## InPO3 in R3m
HSE06@PBE results
calculated band gap Eg: 2.0 eV